Computed values

Within DFT-r2SCAN, LaRh2Zn9 (I41/amd) is found to have a number of electrons in occupied 3d states per Zn atom of 10 and an occupied Zn 3d band centre relative to EF of -7.49 eV.

Rb3TlCr2O8 (rubidium thallium chromium oxide) (P-3m1) was studied in DFT-r2SCAN, where its number of electrons in occupied 3d states per Cr atom equals 3.9, its normalized first moment of the occupied Cr 3d projected density of states about the VBM equals -3.71 eV, its number of electrons in occupied 2p states per O atom equals 4.8 and its normalized first moment of the occupied O 2p projected density of states about the VBM equals -2.14 eV.

Within DFT-r2SCAN, Hf3Mn2In intermetallic (P4/mmm) is found to have a number of electrons in occupied 5p states per In atom of 2.4 and an occupied In 5p band centre relative to EF of -3.11 eV.

Rb3BAs2 (C2/c) was studied in r2SCAN+rVV10, where its number of electrons in occupied 4p states per Rb atom equals 6.0, its normalized first moment of the occupied Rb 4p projected density of states about the VBM equals -11.70 eV, its number of electrons in occupied 2p states per B atom equals 2.5, its number of electrons in occupied 4s states per As atom equals 1.6, its normalized first moment of the occupied As 4s projected density of states about the VBM equals -9.47 eV and its number of electrons in occupied 4p states per As atom equals 4.1.

CeZn3 (Cmcm) was studied in DFT-r2SCAN, where its number of electrons in occupied 5d states per Ce atom equals 3.1, its occupied Ce 5d band centre relative to EF equals -1.99 eV, its number of electrons in occupied 4f states per Ce atom equals 1.2, its occupied Ce 4f band centre relative to EF equals -0.33 eV, its number of electrons in occupied 3d states per Zn atom equals 9.9 and its occupied Zn 3d band centre relative to EF equals -7.26 eV.

Sr2Sn2Bi intermetallic (Cmmm) was studied in r2SCAN+rVV10, where its number of electrons in occupied 6p states per Bi atom equals 4.1 and its occupied Bi 6p band centre relative to EF equals -2.04 eV.

Within r2SCAN+rVV10, C5H11Cl2NO2PtS (P1) is found to have a number of electrons in occupied 2p states per C atom of 2.8, a normalized first moment of the occupied C 2p projected density of states about the VBM of -5.49 eV, a number of electrons in occupied 2p states per O atom of 4.6, a normalized first moment of the occupied O 2p projected density of states about the VBM of -4.85 eV, a number of electrons in occupied 3p states per S atom of 3.7 and a normalized first moment of the occupied S 3p projected density of states about the VBM of -3.76 eV.

Within DFT-r2SCAN, YCo2Al intermetallic (Pmma) is found to have a number of electrons in occupied 4d states per Y atom of 2.3, an occupied Y 4d band centre relative to EF of -2.42 eV, a number of electrons in occupied 3d states per Co atom of 7.7, an occupied Co 3d band centre relative to EF of -2.82 eV, a number of electrons in occupied 3p states per Al atom of 2.4 and an occupied Al 3p band centre relative to EF of -2.72 eV.